DFT results

Within r²SCAN, Bi on a lattice site in simple cubic Ge (1 out of 32) is found to have a unit-cell parameter a of 2.700 Å, a ⟨dNN⟩ (dopant site, 6-fold coordination) of 2.860 Å and a volume change per atom of 2.471 %. Te substituting for S (site 1 of 3) in a sheet of TaSn2S3Se3 (1 in 9) was studied in GGA-PBE, where its substitution energy E_sub equals 0.61 eV. Within GGA-PBE, the (100) surface of PtNi3 (C2/m) (12.7 Å film) is found to have a N(E) within ~0.2 eV of EF of 1.660 states/eV per atom, a spin polarization ratio near the Fermi energy of -77.23 % and a largest atomic spin magnetic moment of 0.784 μ_B. A nanosheet of BrCrO was studied in GGA-PBEsol, where its largest atomic spin magnetic moment equals 2.377 μ_B. Within r²SCAN, the neutral Pt vacancy in Al3Pt2 (P-3m1) (supercell of 45 atoms) is found to have a N(E) within ~0.4 eV of EF of 0.194 states/eV per atom. Within GGA-PBEsol, the Sb2Sn2Ti3 (001) surface (C2/m) (d_slab = 5.4 Å) is found to have a N(E) within ~0.2 eV of EF of 0.916 states/eV per atom. Within HSEsol, a substitutional Bi impurity at the Te site in ordered CdSe0.5Te0.5 (P3m1) (1 out of 9) is found to have a largest atomic spin magnetic moment of 0.659 μ_B. Within PBEsol+D3(BJ), the hexagonal CdS (11-20) surface (d_slab = 4.1 Å) is found to have a surface energy σ of 0.62 J m-2. the FeNi (11-20) surface (P-6m2) (d_slab = 6.2 Å) was studied in GGA-PBEsol, where its work function equals 4.35 eV. Within AM05, Al4As2PSb (R3m) is found to have a calculated bandgap energy of 0.55 eV. the ordered Mg0.5Hg0.5Se (11-20) surface (R3m) (d_slab = 10.7 Å) was studied in HSE06@PBE, where its calculated bandgap energy equals 1.91 eV. Within HSE06@PBE, the ordered Ge0.5Si0.5O2 (010) surface (Pc) (d_slab = 21.4 Å) is found to have a valence band maximum below the vacuum level of 9.45 eV. The (10-10) surface of LiAgF2 (R-3m) (4.3 Å film) was studied in GGA-PBEsol, where its average nearest-neighbor distance ⟨dNN⟩ equals 1.892 Å, its height difference between the highest and lowest nuclei in the film equals 3.391 Å and its closest atom–atom distance equals 1.729 Å. S4Sn3Te4Ti (C2/m) was studied in r²SCAN, where its average distance d_avg from Te to the 4 nearest atoms equals 3.022 Å. the Ag2CdLi (110) surface (Fm-3m) (d_slab = 9.4 Å) was studied in PBE+D3 (remark: doubtful: it includes the strain energy of another functional's geometry), where its surface energy σ equals 1.18 J m-2. A nanosheet of ordered InSe0.75S0.25 (Pm) (number of layers: 2) was studied in PBEsol+D3(BJ), where its me* equals 0.16 m_0. Within GGA-PBEsol, Pb3S2Se (P-3m1) is found to have a unit-cell parameter a of 4.215 Å, a c-axis lattice parameter of 10.32 Å, a crystal density of 7.999 g/cm³, an average nearest-neighbor distance ⟨dNN⟩ of 2.967 Å and a closest atom–atom distance of 2.953 Å. A neutral H interstitial in HfZr2N3 (I4/mmm) (30-atom cell, from the pure elements) was studied in GGA-PBEsol, where its defect formation enthalpy ΔHf equals 1.27 eV. TaW (Cmmm) was studied in SevenNet-0 (machine-learned potential), where its average volume per atom equals 17.1 Å³/atom. Within r2SCAN+D3(BJ)-ATM, the neutral O vacancy in cuprite-type Ag2O (supercell of 48 atoms, under oxygen-rich conditions) is found to have a defect formation enthalpy ΔHf of 0.67 eV. Within GGA-PBE, the neutral Ge vacancy (site 1 of 2) in ordered Si0.25Ge0.75O2 (Immm) (supercell of 36 atoms) (remark: doubtful: the moment doesn't fit the electron count, so bands are partly filled on this k-mesh) is found to have a net μ_spin per cell of 3.495 μ_B and a largest atomic spin magnetic moment of 0.498 μ_B. A substitutional Cl impurity at the S site (site 3 of 3) in Mo3S3Te5W (P1) (1 out of 6) was studied in GGA-PBE, where its calculated largest gap near EF equals 0.330 eV and its calculated E_gap (HOMO-LUMO) equals 0.000 eV. Within GGA-PBE, Ag6Cd5LiSn4 (Fmm2) is found to have an average volume per atom of 21.4 Å³/atom. The (110) surface of KI (Pm-3m) (12.3 Å film) was studied in PBE0@PBE, where its electron affinity χ equals 1.43 eV. Experiment gives KI (Fm-3m) an electron affinity of 1.2 eV.